Simulation summary

| Formula | Space group | System | measured | Functional | Remark | Result |
|---|---|---|---|---|---|---|
| PdSe6Br2 | P-1 | S at the Br position, sublattice concentration 1/6 | - | rVV10 | - | substitution energy 1.00 eV |
| ordered Ta0.5Nb0.5W2 | P-3m1 | - | - | r2SCAN | - | density of states within about 0.4 eV of the Fermi level 0.478 states/eV per atom |
| MnPt3Sb8 | R-3 | neutral H interstitial, 24-atom cell | - | r2SCAN | not the ground state; doubtful: the result may have an error that comes from the set-up or the analysis | largest spin moment on one atom 3.600 μB |
| BaTiN2 | P4/nmm | Al substituting for Ti, 1 in 8 | - | HSE06 | - | calculated widest gap near the Fermi level 1.816 eV; calculated gap between filled and empty levels 0.000 eV |
| Pt3CoFe4 | I4/mmm | - | - | HSE06 | doubtful: it includes the strain energy of another functional's geometry | formation energy -0.45 eV per atom |
| 6H-ZnS | P63mc | Se substituting for S (site 1 of 3), 1 in 24 | undoped ZnS (6H, P63mc): band gap 3.84 eV | HSE06 | - | calculated widest gap near the Fermi level 3.217 eV; calculated gap between filled and empty levels 3.217 eV |
| Nb2Zr2C3 | C2/m | (001) surface plane, film thickness 10.7 Å | - | LDA | doubtful: it includes the strain energy of another functional's geometry | surface energy 2.67 J/m² |
| Zn3Mo | Pm-3m | neutral Zn vacancy, Zn-rich environment, 32 atoms per supercell | - | r2SCAN+SOC | doubtful | formation energy 1.80 eV |